rev-vdW-DF2 run on thortveitite (scandium disilicate) in C2/m, Te replacing Sc, 1 in 8 finished: net spin magnetic moment per cell = 0.999 μB, largest on-site spin moment = 0.448 μB
SOGGA run on As2 Ni2 O8 Sr1 in R3̄, neutral As-on-Ni antisite defect, 52-atom cell finished: net spin magnetic moment per cell = 13 μB, largest on-site spin moment = 1.529 μB
DFT (r2SCAN) run on silver manganese fluoride (Ag₂MnF₆) in C2/m, Hg replacing Ag, 1 in 6 finished: net spin magnetic moment per cell = 10 μB, largest on-site spin moment = 3.418 μB
HSEsol run on lacunar spinel V₄GaSe₈ in F4̄3m, Fe replacing vanadium, 25% Fe finished: net spin magnetic moment per cell = 4 μB, largest on-site spin moment = 2.887 μB
DFT (r2SCAN) run on 3R beta-CuCNS in R3m, Ga replacing C, 1 in 8 finished: net spin magnetic moment per cell = 0.999 μB, largest on-site spin moment = 0.208 μB
SOGGA run on Al7As4Sb3 in Imm2, neutral Al vacancy (site 1 of 4), 28-atom cell (remark: doubtful) finished: net spin magnetic moment per cell = 0.214 μB, largest on-site spin moment = 0.028 μB
DFT (r2SCAN) run on lanthanum vanadium iridium silicide (La₂VIr₄Si₃) in P4̄m2, Ge replacing Si (5-fold site), 1 in 9 (remark: doubtful) finished: net spin magnetic moment per cell = 3.291 μB
rVV10 run on chromium oxide trifluoride (CrOF₃) in P4₁, neutral vacant F site (site 2 of 3), 40-atom cell finished: net spin magnetic moment per cell = 9.001 μB, largest on-site spin moment = 1.934 μB